First-principles data

1. ordered Ga<sub>0.5</sub>Al<sub>0.5</sub>N (P3m1, trigonal), uniaxially strained by +3% along [0001], zero transverse strain: GW (G₀W₀@PBE) computed smallest direct gap 3.902 eV
2. Mn<sub>3</sub>CoP<sub>4</sub>O<sub>16</sub> (Pm, monoclinic): PBE+U volume 12.0 Å³ per atom
3. Fe<sub>3</sub>CoNi<sub>8</sub> (P2/m, monoclinic), biaxial ε<sub>∥</sub> = +3%, (010) plane: DFT-PBEsol density of states within about 0.4 eV of the Fermi level 0.819 states/eV per atom, spin polarisation near the Fermi level -50.97 %, largest spin moment on one atom 2.808 μB
4. Pt<sub>2</sub>Ni<sub>2</sub>GeSi<sub>3</sub> (Pm, monoclinic): DFT-PBE lattice constant a 5.449 Å, lattice constant b 3.507 Å, lattice constant c 5.936 Å, density 9.728 g/cm³, mean distance to the nearest neighbour 2.350 Å, β of the conventional cell 90.37 °